formula; system; theory; remark; result
amorphous InGaZnO4; "Ga atom (neighbours O at 1.79, 1.85 and 1.90 Å; nearest metal Ga at 3.00 Å; 1.89 Å from the defect) with the most spin in its sphere at an O vacancy (charge +1; the missing O was bonded to 1 In, 1 Ga and 2 Zn; nearest metals Ga at 1.9 Å, Zn at 2.2 Å, Zn at 2.3 Å, In at 2.4 Å and Zn at 3.3 Å)"; r²SCAN; "a learned potential made the glass; it may ionize in a larger cell; this form is never the stable one in HSE06"; "s-projected atomic spin population (PAW sphere) 0.082 electrons; p spin population ρ_p inside the atom's PAW sphere 0.097 electrons; l = 2 spin population in the atom's PAW augmentation sphere 0.008 electrons"
amorphous In-Ga-Zn-O (In:Ga:Zn = 1:1:4); "O atom (neighbours Ga at 1.87 Å (which has 4 O), Zn at 1.97 Å (3 O), Zn at 2.02 Å (4 O), Zn at 2.10 Å (5 O); 2.85 Å from the defect) at an O vacancy (charge +1; the missing O was bonded to 1 In and 3 Zn; nearest metals Zn at 1.7 Å, Zn at 1.9 Å, In at 2.1 Å, Zn at 2.5 Å and Ga at 3.6 Å)"; HSE06 on r2SCAN geometries; "a learned potential made the glass; it may ionize in a larger cell; this form is never the stable one in HSE06"; "s-projected atomic spin population (PAW sphere) 0.005 electrons; p spin population ρ_p inside the atom's PAW sphere 0.039 electrons"
amorphous In-Ga-Zn oxide (In:Ga:Zn = 5:1:6); "In atom (neighbours O at 2.09, 2.10 and 2.13 Å; nearest metal Zn at 3.06 Å; 2.38 Å from the defect) with the most spin in its sphere at an O vacancy holding two H (charge +1; as one H on metal and a hydroxyl; the missing O was bonded to 2 In and 1 Ga; nearest metals Ga at 1.9 Å, In at 2.4 Å, In at 2.5 Å, Zn at 3.2 Å and Zn at 3.7 Å)"; LAK on r2SCAN geometries; "a learned potential made the glass; this form is never the stable one in HSE06"; "s-projected atomic spin population (PAW sphere) 0.215 electrons; p spin population ρ_p inside the atom's PAW sphere 0.116 electrons; l = 2 spin population in the atom's PAW augmentation sphere -0.011 electrons"
amorphous In-Ga oxide (In:Ga = 2:1); "Ga atom (neighbours O at 1.83, 1.84 and 1.86 Å; nearest metal Ga at 3.20 Å; 1.77 Å from the defect) with the most spin in its sphere at an O vacancy (charge +1; the missing O was bonded to 1 In and 2 Ga; nearest metals Ga at 1.8 Å, Ga at 2.1 Å, In at 2.3 Å, In at 3.1 Å and In at 3.5 Å)"; LAK on r2SCAN geometries; "a learned potential made the glass; it may ionize in a larger cell; this form is never the stable one in HSE06"; "s-projected atomic spin population (PAW sphere) 0.081 electrons; p spin population ρ_p inside the atom's PAW sphere 0.086 electrons; l = 2 spin population in the atom's PAW augmentation sphere 0.009 electrons"
amorphous In-Zn-O with In:Zn = 1:2; "O atom (neighbours Zn at 1.95 Å (which has 4 O), Zn at 1.95 Å (3 O), Zn at 2.07 Å (4 O), In at 2.09 Å (5 O); 2.42 Å from the defect) at interstitial H (charge 0; as H on metal; nearest metals Zn at 1.7 Å, Zn at 1.8 Å, In at 2.8 Å, Zn at 2.9 Å and Zn at 3.3 Å)"; r²SCAN; "a learned potential made the glass; the structure isn't a minimum in HSE06; this form is never the stable one in HSE06"; "s-projected atomic spin population (PAW sphere) 0.003 electrons; p spin population ρ_p inside the atom's PAW sphere 0.085 electrons"
amorphous In-Ga-Zn oxide (In:Ga:Zn = 1:3:2); "Ga atom (neighbours O at 1.81, 1.87, 1.88 and 1.88 Å; nearest metal Zn at 2.89 Å; 3.08 Å from the defect) at interstitial H (charge 0; as H on metal; nearest metals Zn at 1.9 Å, In at 2.2 Å, Ga at 2.2 Å, Ga at 3.1 Å and Ga at 3.3 Å)"; HSE06 on r2SCAN geometries; "a learned potential made the glass; the structure isn't a minimum in HSE06; this form is never the stable one in HSE06"; "s-projected atomic spin population (PAW sphere) -0.001 electrons; p spin population ρ_p inside the atom's PAW sphere -0.002 electrons; l = 2 spin population in the atom's PAW augmentation sphere 0.002 electrons"
amorphous In-Ga-Zn-O (In:Ga:Zn = 2:3:1); "In atom (neighbours O at 2.11, 2.12, 2.14, 2.17 and 2.27 Å; nearest metal Ga at 3.04 Å; 2.3 Å from the defect) at an O vacancy (charge +1; the missing O was bonded to 1 In, 2 Ga and 1 Zn; nearest metals Ga at 1.8 Å, Ga at 2.3 Å, In at 2.3 Å, Zn at 2.8 Å and Ga at 3.4 Å)"; HSE06 on r2SCAN geometries; "a learned potential made the glass; this form is never the stable one in HSE06"; "s-projected atomic spin population (PAW sphere) 0.026 electrons; p spin population ρ_p inside the atom's PAW sphere 0.028 electrons; l = 2 spin population in the atom's PAW augmentation sphere 0.012 electrons"
amorphous Ga-Zn-O with Ga:Zn = 2:1; "O atom (neighbours Ga at 1.79 Å (which has 4 O), Zn at 1.93 Å (4 O), Zn at 1.98 Å (5 O); 2.39 Å from the defect) at interstitial H (charge 0; as H on metal; nearest metals Zn at 1.7 Å, Ga at 1.9 Å, Ga at 2.6 Å, Zn at 2.8 Å and Ga at 3.4 Å)"; LAK on r2SCAN geometries; "a learned potential made the glass; the structure isn't a minimum in HSE06; this form is never the stable one in HSE06"; "s-projected atomic spin population (PAW sphere) 0.004 electrons; p spin population ρ_p inside the atom's PAW sphere 0.070 electrons"
amorphous In-Zn-O with In:Zn = 1:5; "Zn atom (neighbours O at 1.89, 1.92 and 1.96 Å; nearest metal Zn at 2.75 Å; 1.67 Å from the defect) at an O vacancy (charge +1; the missing O was bonded to 1 In and 3 Zn; nearest metals Zn at 1.3 Å, Zn at 1.7 Å, Zn at 2.3 Å, In at 2.6 Å and Zn at 3.3 Å)"; LAK on r2SCAN geometries; "a learned potential made the glass; it may ionize in a larger cell; this form is never the stable one in HSE06"; "s-projected atomic spin population (PAW sphere) 0.045 electrons; p spin population ρ_p inside the atom's PAW sphere 0.054 electrons; l = 2 spin population in the atom's PAW augmentation sphere 0.008 electrons"
amorphous Ga-Zn-O with Ga:Zn = 1:2; "O atom (neighbours Ga at 1.81 Å (which has 3 O), Ga at 1.86 Å (4 O), Zn at 2.18 Å (5 O); 3.13 Å from the defect) at an O vacancy holding one H (charge 0; as H on metal; the missing O was bonded to 2 Ga and 1 Zn; nearest metals Zn at 1.6 Å, Ga at 1.8 Å, Zn at 3.0 Å, Ga at 3.0 Å and Zn at 3.4 Å)"; LAK on r2SCAN geometries; "a learned potential made the glass; this form is never the stable one in HSE06"; "s-projected atomic spin population (PAW sphere) 0.003 electrons; p spin population ρ_p inside the atom's PAW sphere 0.067 electrons"
amorphous In-Ga-Zn-O (In:Ga:Zn = 2:1:2); "In atom (neighbours O at 2.07, 2.07, 2.09, 2.21 and 2.41 Å; nearest metal Zn at 2.89 Å; 4.46 Å from the defect) at an O vacancy (charge +1; the missing O was bonded to 1 In and 3 Zn; nearest metals Zn at 1.6 Å, Zn at 1.9 Å, In at 2.5 Å, Zn at 3.2 Å and Zn at 3.5 Å)"; HSE06 on r2SCAN geometries; "a learned potential made the glass; this form is never the stable one in HSE06"; "s-projected atomic spin population (PAW sphere) 0.002 electrons; p spin population ρ_p inside the atom's PAW sphere 0.001 electrons; l = 2 spin population in the atom's PAW augmentation sphere 0.000 electrons"
amorphous In-Ga-O with In:Ga = 1:5; "O atom (neighbours Ga at 1.89 Å (which has 3 O), Ga at 2.03 Å (5 O), In at 2.29 Å (6 O); 2.49 Å from the defect) at an O vacancy (charge +1; the missing O was bonded to 3 Ga; nearest metals Ga at 1.6 Å, Ga at 1.8 Å, Ga at 2.1 Å, Ga at 3.2 Å and Ga at 3.9 Å)"; HSE06 on r2SCAN geometries; "a learned potential made the glass; this form is never the stable one in HSE06"; "s-projected atomic spin population (PAW sphere) 0.006 electrons; p spin population ρ_p inside the atom's PAW sphere 0.070 electrons"
amorphous In-Ga-Zn-O (In:Ga:Zn = 1:4:1); "In atom (neighbours O at 2.06, 2.12, 2.16, 2.18 and 2.24 Å; nearest metal Zn at 2.92 Å; 4.49 Å from the defect) at interstitial H (charge 0; as a hydroxyl; nearest metals Ga at 2.1 Å, Ga at 2.4 Å, Zn at 2.4 Å, Ga at 2.6 Å and Ga at 3.3 Å)"; LAK on r2SCAN geometries; "a learned potential made the glass; it may ionize in a larger cell; this form is never the stable one in HSE06"; "s-projected atomic spin population (PAW sphere) 0.001 electrons; p spin population ρ_p inside the atom's PAW sphere 0.000 electrons; l = 2 spin population in the atom's PAW augmentation sphere 0.000 electrons"
amorphous Ga-Zn-O with Ga:Zn = 1:5; "Zn atom (neighbours O at 1.94, 1.94 and 2.00 Å; nearest metal Ga at 2.96 Å; 1.93 Å from the defect) at an O vacancy (charge +1; the missing O was bonded to 1 Ga and 2 Zn; nearest metals Ga at 1.8 Å, Zn at 1.9 Å, Zn at 2.6 Å, Zn at 2.8 Å and Zn at 2.9 Å)"; r²SCAN; "a learned potential made the glass; this form is never the stable one in HSE06"; "s-projected atomic spin population (PAW sphere) 0.017 electrons; p spin population ρ_p inside the atom's PAW sphere 0.029 electrons; l = 2 spin population in the atom's PAW augmentation sphere 0.014 electrons"
amorphous In-Ga-O with In:Ga = 1:1; "Ga atom (neighbours O at 1.85, 1.86 and 1.87 Å; nearest metal In at 3.02 Å; 1.77 Å from the defect) with the most spin in its sphere at an O vacancy holding one H (charge 0; as H on metal; the missing O was bonded to 3 Ga; nearest metals Ga at 1.8 Å, In at 2.0 Å, Ga at 2.7 Å, Ga at 3.3 Å and Ga at 3.4 Å)"; HSE06 on r2SCAN geometries; "a learned potential made the glass; this form is never the stable one in HSE06"; "s-projected atomic spin population (PAW sphere) 0.080 electrons; p spin population ρ_p inside the atom's PAW sphere 0.107 electrons; l = 2 spin population in the atom's PAW augmentation sphere 0.009 electrons"
amorphous In-Ga-O with In:Ga = 1:2; "Ga atom (neighbours O at 1.81, 1.94, 1.94 and 2.07 Å; nearest metal Ga at 2.91 Å; 2.08 Å from the defect) at an O vacancy (charge +1; the missing O was bonded to 3 Ga; nearest metals Ga at 2.0 Å, Ga at 2.1 Å, Ga at 2.4 Å, Ga at 2.8 Å and Ga at 3.3 Å)"; r²SCAN; "a learned potential made the glass; this form is never the stable one in HSE06"; "s-projected atomic spin population (PAW sphere) 0.030 electrons; p spin population ρ_p inside the atom's PAW sphere 0.028 electrons; l = 2 spin population in the atom's PAW augmentation sphere 0.004 electrons"
amorphous In-Ga-Zn oxide (In:Ga:Zn = 1:1:2); "In atom (neighbours O at 2.05, 2.13, 2.13, 2.14 and 2.21 Å; nearest metal In at 3.04 Å; 5.75 Å from the defect) at an O vacancy holding two H (charge +1; as H2; the missing O was bonded to 2 In and 2 Zn; nearest metals In at 2.1 Å, Zn at 2.3 Å, In at 2.6 Å, Zn at 3.0 Å and Ga at 3.4 Å)"; LAK on r2SCAN geometries; "a learned potential made the glass; it may ionize in a larger cell; this form is never the stable one in HSE06"; "s-projected atomic spin population (PAW sphere) 0.003 electrons; p spin population ρ_p inside the atom's PAW sphere 0.001 electrons; l = 2 spin population in the atom's PAW augmentation sphere 0.001 electrons"
amorphous Ga-Zn-O with Ga:Zn = 1:1; "Ga atom (neighbours O at 1.83, 1.84, 1.87 and 1.93 Å; nearest metal Zn at 3.07 Å; 4.59 Å from the defect) at an O vacancy (charge +1; the missing O was bonded to 2 Ga and 1 Zn; nearest metals Ga at 1.7 Å, Ga at 2.9 Å, Zn at 3.0 Å, Ga at 3.0 Å and Ga at 3.7 Å)"; r²SCAN; "a learned potential made the glass; this form is never the stable one in HSE06"; "s-projected atomic spin population (PAW sphere) 0.005 electrons; p spin population ρ_p inside the atom's PAW sphere 0.002 electrons; l = 2 spin population in the atom's PAW augmentation sphere 0.001 electrons"
amorphous In-Ga oxide (In:Ga = 3:1); "In atom (neighbours O at 2.09, 2.13, 2.14, 2.15 and 2.24 Å; nearest metal Ga at 2.98 Å; 2.21 Å from the defect) at an O vacancy (charge +1; the missing O was bonded to 1 In and 2 Ga; nearest metals Ga at 1.7 Å, Ga at 2.2 Å, In at 2.2 Å, In at 3.2 Å and Ga at 3.2 Å)"; LAK on r2SCAN geometries; "a learned potential made the glass; this form is never the stable one in HSE06"; "s-projected atomic spin population (PAW sphere) 0.008 electrons; p spin population ρ_p inside the atom's PAW sphere 0.021 electrons; l = 2 spin population in the atom's PAW augmentation sphere 0.016 electrons"
amorphous In-Ga-Zn-O (In:Ga:Zn = 1:2:1); "In atom (neighbours O at 2.13, 2.13, 2.21, 2.21, 2.27 and 2.32 Å; nearest metal Ga at 3.04 Å; 3.41 Å from the defect) at an O vacancy (charge +1; the missing O was bonded to 1 In, 1 Ga and 1 Zn; nearest metals Ga at 1.9 Å, Zn at 2.0 Å, In at 2.6 Å, In at 3.1 Å and Ga at 3.4 Å)"; LAK on r2SCAN geometries; "a learned potential made the glass; this form is never the stable one in HSE06"; "s-projected atomic spin population (PAW sphere) 0.002 electrons; p spin population ρ_p inside the atom's PAW sphere -0.001 electrons; l = 2 spin population in the atom's PAW augmentation sphere 0.000 electrons"
amorphous Ga-Zn-O with Ga:Zn = 5:1; "O atom (neighbours Ga at 1.90 Å (which has 3 O), Ga at 1.91 Å (5 O), Ga at 1.97 Å (5 O); 3.41 Å from the defect) at an O vacancy (charge +1; the missing O was bonded to 3 Ga; nearest metals Ga at 1.9 Å, Ga at 2.1 Å, Ga at 2.4 Å, Ga at 2.4 Å and Ga at 3.2 Å)"; r²SCAN; "a learned potential made the glass; this form is never the stable one in HSE06"; "s-projected atomic spin population (PAW sphere) 0.007 electrons; p spin population ρ_p inside the atom's PAW sphere 0.061 electrons"
amorphous In-Ga-Zn oxide (In:Ga:Zn = 2:1:3); "In atom (neighbours O at 2.06, 2.06, 2.12, 2.19 and 2.34 Å; nearest metal Ga at 2.93 Å; 2.27 Å from the defect) at an O vacancy (charge +1; the missing O was bonded to 2 In, 1 Ga and 1 Zn; nearest metals Ga at 1.8 Å, In at 2.3 Å, In at 2.4 Å, Zn at 2.5 Å and Ga at 3.2 Å)"; r²SCAN; "a learned potential made the glass; it may ionize in a larger cell; this form is never the stable one in HSE06"; "s-projected atomic spin population (PAW sphere) 0.012 electrons; p spin population ρ_p inside the atom's PAW sphere 0.009 electrons; l = 2 spin population in the atom's PAW augmentation sphere 0.005 electrons"
amorphous In-Ga-Zn oxide (In:Ga:Zn = 10:1:1); "In atom (neighbours O at 1.97, 2.09, 2.10, 2.23 and 2.33 Å; nearest metal In at 3.13 Å; 2.97 Å from the defect) at interstitial H (charge 0; as H on metal; nearest metals Zn at 1.8 Å, In at 2.4 Å, Ga at 2.7 Å, In at 3.0 Å and Ga at 3.1 Å)"; HSE06 on r2SCAN geometries; "a learned potential made the glass; this form is never the stable one in HSE06"; "s-projected atomic spin population (PAW sphere) -0.001 electrons; p spin population ρ_p inside the atom's PAW sphere -0.002 electrons; l = 2 spin population in the atom's PAW augmentation sphere 0.000 electrons"
amorphous In-Ga-Zn oxide (In:Ga:Zn = 3:2:1); "In atom (neighbours O at 2.09, 2.18, 2.22, 2.22, 2.22 and 2.41 Å; nearest metal Ga at 3.26 Å; 6.27 Å from the defect) at an O vacancy holding one H (charge 0; as H on metal; the missing O was bonded to 1 In, 1 Ga and 1 Zn; nearest metals Zn at 1.9 Å, Ga at 1.9 Å, In at 2.2 Å, Ga at 3.3 Å and Ga at 3.8 Å)"; HSE06 on r2SCAN geometries; "a learned potential made the glass; this form is never the stable one in HSE06"; "s-projected atomic spin population (PAW sphere) 0.004 electrons; p spin population ρ_p inside the atom's PAW sphere 0.002 electrons; l = 2 spin population in the atom's PAW augmentation sphere 0.001 electrons"